First-principles data

- ordered Hf0.5Zr0.5AsS (C2), neutral interstitial H atom (H_{i}), 30-atom cell: r2SCAN density of states within about 0.4 eV of the Fermi level 0.126 states/eV per atom
- Au5Ag2Zn5 (C2/m): optB88-vdW density of states within about 0.4 eV of the Fermi level 0.287 states/eV per atom
- Ba4CuPd3 (Pmm2): HSE06 density of states within about 0.4 eV of the Fermi level 0.405 states/eV per atom
- O10Sb3Sn2 (C2/m): OFR2 (remark: doubtful: the average over energy may be far from the value at the Fermi level itself, and can even change the other way) density of states within about 0.4 eV of the Fermi level 0.192 states/eV per atom
- CFe3Sn (Pm-3m), Sn-site In (In_{Sn}), 1 in 8: r2SCAN (remark: doubtful: the cells may be in different spin or electronic states, so their differences needn't come from the stated change) density of states within about 0.4 eV of the Fermi level 0.668 states/eV per atom
- GeIn4S3 (I4/mmm): HSE06 (remark: doubtful) density of states within about 0.4 eV of the Fermi level 0.223 states/eV per atom
- AuCu2GeTe4 (I-42m), Te-site Br (Br_{Te}), 1 in 16: r2SCAN density of states within about 0.4 eV of the Fermi level 0.369 states/eV per atom
- CaNiSb2 (P4/nmm), neutral Sb-on-Ni antisite, 32-atom cell: r²SCAN+rVV10 density of states within about 0.4 eV of the Fermi level 0.476 states/eV per atom